Computed values

hydroxylated (-111) surface of monoclinic ZrO2 with 4.5 bridging OH groups per nm², Si atom (bonded to 2 N and 2 C) of intact adsorbed SiMe2(NMe2)2, coverage 0.75 × 10¹⁴ cm⁻² | r2SCAN ΔSCF on r2SCAN+rVV10 geometries (remark: its lab check passed, but had no case like this; a bond of the surface opens) | Si 2p3/2 XPS peak position on a binding-energy scale zeroed at the adsorbate-free surface's vacuum level and calibrated with one measured line 106.26 eV
regular-density glassy SiO2 (structure created by bond switching), one NH3 molecule, most stable site in a single supercell, center 2.31 Å from the nearest unperturbed host atom, shortest guest–host distance d(N–Si) = 2.05 Å | r2SCAN+rVV10 (remark: not checked against measurements; the glass is a bond-switching model) | solution energy (relative to the free gas, negative if bound) -0.62 eV | zero-point correction to the dissolution energy 0.15 eV